Computed values

Crystal; Symmetry; Functional; Remark; Result
Ru3NiZr4; Pmmm; r2SCAN; metallic, and in good metals electrons carry most of the heat; "bulk-to-shear modulus ratio 2.42; speed of longitudinal sound waves 5.57 km s⁻¹; transverse wave speed c_T 2.88 km s⁻¹; mean sound velocity v_m 3.22 km s⁻¹; Debye temp. 372 K; minimum lattice thermal conductivity 0.95 W/mK"
CoNb8; I4/mmm; r2SCAN; -; "shortest Nb–Co bond length 2.76 Å; closest Nb–Nb contact distance 2.80 Å"